DFT results

r2SCAN predicts that SeZn (remark: doubtful: it includes the strain energy of another functional's geometry) has an E_form of -0.85 eV atom⁻¹. In the lab, it shows a formation enthalpy of -38 kcal/mol (298 K).

LDA predicts that NiAs-type CrTe (remark: doubtful: it includes the strain energy of another functional's geometry) has an E_form of 0.24 eV atom⁻¹.

PBE gives Ag₃Ca₂Li (space group No. 164) an E_form of -0.25 eV atom⁻¹.

PBE gives CGeSi₂ (space group No. 160) (remark: doubtful: it includes the strain energy of another functional's geometry) an E_form of 0.37 eV atom⁻¹.

optB86b-vdW gives ordered W₀.₇₅Mo₀.₂₅Te₂ (space group No. 6) (remark: doubtful: it includes the strain energy of another functional's geometry) an E_form of -0.11 eV atom⁻¹.

r2SCAN gives wurtzite ZnO (space group P63mc) an E_form of -1.66 eV atom⁻¹. In the lab, it shows a formation enthalpy of -83.7 kcal/mol (zincite, 298 K).

PBEsol predicts that CTeW (space group No. 36) (remark: doubtful: it includes the strain energy of another functional's geometry) has an E_form of 0.61 eV atom⁻¹.

r2SCAN gives Al₄BGaN₆ (space group No. 8) (remark: doubtful: it includes the strain energy of another functional's geometry) an E_form of -1.29 eV atom⁻¹.

r²SCAN+rVV10 gives Hf2Zr2Nb2C3N3 (space group Pm) (remark: doubtful: it includes the strain energy of another functional's geometry) an E_form of -1.45 eV atom⁻¹.

PBEsol predicts that Cs2AlGaS4 (space group C2) has an E_form of -1.22 eV atom⁻¹.

WC gives Ta₂Zr (space group No. 139) (remark: doubtful: it includes the strain energy of another functional's geometry) an E_form of 0.09 eV atom⁻¹.

PBEsol gives ordered Zr₀.₅Ti₀.₅O₂ (space group No. 11) an E_form of -3.31 eV atom⁻¹. Experimentally, ZrTiO4 (Pbcn) has a formation enthalpy of -2024.1 kJ/mol, or -3.4964 eV/atom (298 K).